Calculated properties

formula; space group; case; method; remark; result
tetragonal La5Ag; P4/mmm; Zn_Ag center, 1 in every 4 substituted; r²SCAN; -; ΔE_sub -0.11 eV
monoclinic WMo3Se6Te2; Pm; -; DD-PBE0; -; "calculated largest gap near E_F 1.030 eV; calculated E_gap (HOMO-LUMO) 1.030 eV"
orthorhombic Ru2PtAl3; Cmmm; -; r²SCAN+D3(BJ); -; density of states within about 0.2 eV of the Fermi energy 0.225 states/eV per atom
Zr3Ru3Ge2Si; P-62m; -; r²SCAN; -; density of states within about 0.4 eV of the Fermi energy 0.444 states/eV per atom
TiSn3S6Se2; P3m1; Sb substituting for Sn (site 3 of 3), 1 in 12; HSE06+D3(BJ); doubtful; "total spin moment per cell 0.457 μB; maximum local spin moment 0.100 μB"
trigonal ZrMoSeTe3; P3m1; neutral Va_Mo center, cell size N_atoms = 24; r²SCAN+rVV10; -; "mean outward relaxation of the nearest neighbours around the defect 0.007 angstrom; maximum host-atom displacement 0.132 angstrom"
PtAuGa2; -; (110) thin film, thickness: approx. 9 Å, indexing: ordered cell; r²SCAN; -; density of states within about 0.2 eV of the Fermi energy 0.307 states/eV per atom
CoAuSn4; -; (10-10) thin film, roughly 8 Å in thickness, corresponding to a {211} face of the cubic parent; BEEF-vdW; -; calculated energy band gap 0.00 eV
hexagonal Co3Si; P63/mmc; In_Co center, 1 in every 18 substituted; r²SCAN; -; "cell length a 4.974 angstrom; lattice parameter c 3.969 angstrom; average nearest-neighbor distance at the 12-coordinate dopant site 2.562 angstrom; volume change per atom 4.442 %"
monoclinic AlB5N6; C2; (100)-oriented surface, 4.0 Å thin film; GGA-PBEsol; -; IP 6.47 eV
Sc2Pd2Sn; P4/mbm; (100) surface, 15.0 Å film; MS1; doubtful: it includes the strain energy of another functional's geometry; surface energy σ 1.48 J/m2
tetragonal IrAl5; I4/mcm; -; GGA-PBEsol; -; density of states within about 0.4 eV of the Fermi energy 0.325 states/eV per atom